tetragonal ordered BaMgGe₀.₅Si₀.₅ (P4mm)
functional: r²SCAN
field gradient Vzz (Mg): -0.10 ×10²¹ V/m²
field gradient's asymmetry (Mg): 0.78
quadrupole coupling size (Mg): 0.474 MHz
highest NQR line (Mg): 0.130 MHz
field gradient Vzz (Ge): 2.67 ×10²¹ V/m²
field gradient's asymmetry (Ge): 0.00

LaScCu2Sn2 (P-3m1)
functional: r²SCAN
field gradient Vzz (Sn): 2.77 ×10²¹ V/m²
field gradient's asymmetry (Sn): 0.00

trigonal AgNiScF₆ (P-31c)
functional: r2SCAN+U
field gradient Vzz (Ag): -0.35 ×10²¹ V/m²
field gradient's asymmetry (Ag): 0.00
field gradient Vzz (Ni): 0.39 ×10²¹ V/m²
field gradient's asymmetry (Ni): 0.00
quadrupole coupling size (Ni): 1.53 MHz
highest NQR line (Ni): 0.765 MHz

K2MgSi4O10 (P-1)
functional: r²SCAN
field gradient Vzz (Mg): -1.73 ×10²¹ V/m²
field gradient's asymmetry (Mg): 0.22
quadrupole coupling size (Mg): 8.35 MHz
highest NQR line (Mg): 2.48 MHz

orthorhombic Zr₂CoB₆ (Pbam)
functional: r²SCAN
field gradient Vzz (Co): 2.76 ×10²¹ V/m²
field gradient's asymmetry (Co): 0.30
quadrupole coupling size (Co): 28.0 MHz
highest NQR line (Co): 5.95 MHz

monoclinic Ba₆RhF (C2/m)
functional: r2SCAN+rVV10
field gradient Vzz (Rh): -1.66 ×10²¹ V/m²
field gradient's asymmetry (Rh): 0.97
field gradient Vzz (F): -0.15 ×10²¹ V/m²
field gradient's asymmetry (F): 0.68

Ba2AgS2I2 (I4/mmm)
functional: r2SCAN+rVV10
field gradient Vzz (Ag): 2.50 ×10²¹ V/m²
field gradient's asymmetry (Ag): 0.00
field gradient Vzz (Ba): -2.67 ×10²¹ V/m²
field gradient's asymmetry (Ba): 0.00
quadrupole coupling size (Ba): 15.2 MHz
highest NQR line (Ba): 7.61 MHz

tetragonal Ta₂Te (P4/nmm)
functional: r2SCAN+rVV10
field gradient Vzz (Te): 5.12 ×10²¹ V/m²
field gradient's asymmetry (Te): 0.00

rhombohedral NaAgSn₂Cl₆ (R3)
functional: r2SCAN+rVV10
field gradient Vzz (Na): 0.41 ×10²¹ V/m²
field gradient's asymmetry (Na): 0.00
quadrupole coupling size (Na): 1.03 MHz
highest NQR line (Na): 0.516 MHz
field gradient Vzz (Ag): 4.92 ×10²¹ V/m²
field gradient's asymmetry (Ag): 0.00

rhombohedral Mn₂As₃ (R-3c)
functional: r²SCAN
field gradient Vzz (Mn): -0.35 ×10²¹ V/m²
field gradient's asymmetry (Mn): 0.00
quadrupole coupling size (Mn): 2.77 MHz
highest NQR line (Mn): 0.832 MHz
field gradient Vzz (As): 13.8 ×10²¹ V/m²
field gradient's asymmetry (As): 0.37

tetragonal La₂CoRuSi₂ (P-4m2)
functional: r²SCAN
field gradient Vzz (Si): -0.89 ×10²¹ V/m²
field gradient's asymmetry (Si): 0.11

NbPdAs2 (Pnma)
functional: r²SCAN
field gradient Vzz (Nb): -2.74 ×10²¹ V/m²
field gradient's asymmetry (Nb): 0.36
quadrupole coupling size (Nb): 21.2 MHz
highest NQR line (Nb): 3.49 MHz

hexagonal AcReH₉ (P6₃/mmc)
functional: r²SCAN
field gradient Vzz (Ac): -20.9 ×10²¹ V/m²
field gradient's asymmetry (Ac): 0.00
field gradient Vzz (Re): -2.19 ×10²¹ V/m²
field gradient's asymmetry (Re): 0.02
quadrupole coupling size (Re): 103 MHz
highest NQR line (Re): 30.9 MHz

La2MgPd4Ga3 (P-4m2)
functional: r²SCAN
field gradient Vzz (La): -4.34 ×10²¹ V/m²
field gradient's asymmetry (La): 0.44
quadrupole coupling size (La): 21.6 MHz
highest NQR line (La): 4.54 MHz
field gradient Vzz (Mg): 0.49 ×10²¹ V/m²
field gradient's asymmetry (Mg): 0.00

monoclinic PdGeTe₄ (P2/m)
functional: r2SCAN+rVV10
field gradient Vzz (Ge): -2.43 ×10²¹ V/m²
field gradient's asymmetry (Ge): 0.78
quadrupole coupling size (Ge): 11.5 MHz
highest NQR line (Ge): 1.82 MHz

cubic La₄Pd₁₂Zn (Im-3m)
functional: r²SCAN
field gradient Vzz (La): -2.07 ×10²¹ V/m²
field gradient's asymmetry (La): 0.00
quadrupole coupling size (La): 10.3 MHz
highest NQR line (La): 2.21 MHz
field gradient Vzz (Zn): 0.00 ×10²¹ V/m²

Ni2PtZn (I-4m2)
functional: r²SCAN
field gradient Vzz (Zn): -1.49 ×10²¹ V/m²
field gradient's asymmetry (Zn): 0.00
quadrupole coupling size (Zn): 4.41 MHz
highest NQR line (Zn): 1.32 MHz

monoclinic Pd₆Zn₃In (P2₁/m)
functional: r²SCAN
field gradient Vzz (In): -3.56 ×10²¹ V/m²
field gradient's asymmetry (In): 0.46
quadrupole coupling size (In): 66.4 MHz
highest NQR line (In): 10.9 MHz

orthorhombic Ag₂BiGeSe₄ (Pmn2₁)
functional: r2SCAN+rVV10
field gradient Vzz (Ag): 10.0 ×10²¹ V/m²
field gradient's asymmetry (Ag): 0.36
field gradient Vzz (Bi): -74.7 ×10²¹ V/m²
field gradient's asymmetry (Bi): 0.21
quadrupole coupling size (Bi): 762 MHz
highest NQR line (Bi): 127 MHz

monoclinic FeTi₆S₁₂ (C2/m)
functional: r²SCAN
field gradient Vzz (Fe): -5.08 ×10²¹ V/m²
field gradient's asymmetry (Fe): 0.44

monoclinic RhNb₅Te₁₂ (C2/m)
functional: r2SCAN+rVV10
field gradient Vzz (Rh): 6.18 ×10²¹ V/m²
field gradient's asymmetry (Rh): 0.65

orthorhombic CoHf₆N₄ (Cmcm)
functional: r²SCAN
field gradient Vzz (Co): 8.12 ×10²¹ V/m²
field gradient's asymmetry (Co): 0.20
quadrupole coupling size (Co): 82.5 MHz
highest NQR line (Co): 17.6 MHz

TlTiVO6 (P42nm)
functional: r²SCAN
field gradient Vzz (V): -2.67 ×10²¹ V/m²
field gradient's asymmetry (V): 0.66
quadrupole coupling size (V): 3.36 MHz
highest NQR line (V): 0.687 MHz

Ba10CuRu4O20 (I4/m)
functional: r2SCAN+U
field gradient Vzz (Cu): 17.3 ×10²¹ V/m²
field gradient's asymmetry (Cu): 0.19
quadrupole coupling size (Cu): 91.8 MHz
highest NQR line (Cu): 46.2 MHz
field gradient Vzz (Ru): -6.97 ×10²¹ V/m²
field gradient's asymmetry (Ru): 0.91

orthorhombic Gd₃Cu₄Ge₄ (Immm)
functional: r²SCAN
field gradient Vzz (Cu): -1.79 ×10²¹ V/m²
field gradient's asymmetry (Cu): 0.66
quadrupole coupling size (Cu): 9.50 MHz
highest NQR line (Cu): 5.08 MHz

monoclinic Rb₂LaScSe₄ (P2/m)
functional: r2SCAN+rVV10
field gradient Vzz (La): 5.61 ×10²¹ V/m²
field gradient's asymmetry (La): 0.78
quadrupole coupling size (La): 28.0 MHz
highest NQR line (La): 5.60 MHz
field gradient Vzz (Sc): 0.99 ×10²¹ V/m²
field gradient's asymmetry (Sc): 0.57

orthorhombic RbSrSnSe₃ (Cmcm)
functional: r2SCAN+rVV10
field gradient Vzz (Rb): -2.20 ×10²¹ V/m²
field gradient's asymmetry (Rb): 0.39
quadrupole coupling size (Rb): 7.09 MHz
highest NQR line (Rb): 3.63 MHz
field gradient Vzz (Sr): 2.55 ×10²¹ V/m²
field gradient's asymmetry (Sr): 0.48

Tl6BrCl5 (C2/m)
functional: r2SCAN+rVV10
field gradient Vzz (Br): -0.70 ×10²¹ V/m²
field gradient's asymmetry (Br): 0.53
quadrupole coupling size (Br): 5.23 MHz
highest NQR line (Br): 2.73 MHz

monoclinic Cu₂Ti₃O₈ (C2/m)
functional: r²SCAN
field gradient Vzz (Cu): -18.0 ×10²¹ V/m²
field gradient's asymmetry (Cu): 0.10
quadrupole coupling size (Cu): 96.0 MHz
highest NQR line (Cu): 48.1 MHz

tetragonal Mg₆ZnVO₈ (P4/mmm)
functional: r2SCAN+U
field gradient Vzz (Zn): -0.64 ×10²¹ V/m²
field gradient's asymmetry (Zn): 0.00
quadrupole coupling size (Zn): 1.88 MHz
highest NQR line (Zn): 0.564 MHz
field gradient Vzz (V): 0.76 ×10²¹ V/m²
field gradient's asymmetry (V): 0.00

mohite (Cu₂SnS₃)
functional: r²SCAN
field gradient Vzz (Sn): -10.5 ×10²¹ V/m²
field gradient's asymmetry (Sn): 0.70

GePSe (Pnna)
functional: r2SCAN+rVV10
field gradient Vzz (P): -7.53 ×10²¹ V/m²
field gradient's asymmetry (P): 0.42
field gradient Vzz (Se): -36.6 ×10²¹ V/m²
field gradient's asymmetry (Se): 0.26